First-principles data

α-cristobalite SiO2(101) with 4.9 single silanols per nm², band of the C-C stretch of CH3 bonded to C (mixed with the rock of CH3 bonded to C; the higher in wavenumber of 2 such; one mode per cell) at the reacting site before the step O-Hf(NEtMe)(OH)2* + H2O → O-Hf(OH)3* + HNEtMe (earlier: Hf(NEtMe)4 binds at O-H and loses NEtMe as HNEtMe, then H2O replaces the grafted group's NEtMe with OH, releasing HNEtMe (twice)), 1.6 nm² cell
functional: rev-vdW-DF2
remark: such values missed their lab check in r2SCAN+rVV10
ω_harm: 1043 cm⁻¹

Ru(0001) (clean), band of the bend of CH bonded to two C and Ru (the 6th highest in wavenumber of 6 such; 2 modes per cell) at the reacting site before the step C5H5* + H* → CpH (earlier: CpH dissociates at a bond to H), 1.0 nm² cell
functional: r2SCAN+rVV10
remark: such values missed their lab check in r2SCAN+rVV10
mean harmonic wavenumber weighted by IR intensity: 737 cm⁻¹

(0001) surface of β-Si3N4 bearing 6.0 NH2 and 6.0 NH per square nanometer, band of the antisymmetric N-H stretch of weakly hydrogen-bonded NH2 bonded to Si (2 modes per cell) at the reacting site after the step N-H* + Mo(NtBu)2(NMe2)2 → N-Mo(NtBu)2(NMe2)* + HNMe2, 1.5 nm² cell
functional: PBEsol
remark: such values missed their lab check in r2SCAN+rVV10; the product may have lower forms
mean harmonic wavenumber weighted by IR intensity: 3495 cm⁻¹

(10-10) surface of GaN with one NH2 group bonded to each outermost gallium and one hydrogen atom to each outermost nitrogen, band of the N-H stretch of hydrogen-bonded NH bonded to Ga and Hf (one mode per cell) at the reacting site after the step N-H* + HfCl4 → N-HfCl3* + HCl, 1.0 nm² cell
functional: PBEsol
remark: the product may have lower forms
ω_harm: 3078 cm⁻¹